Task: estimate the r2SCAN+rVV10 result for RhCo2Ni2 (space group Immm) (remark: doubtful: it includes the strain energy of another functional's geometry).
Answer: ΔE$_{mix}$ vs. Immm RhCo$_4$ and Immm RhNi$_4$ 2.148 meV/atom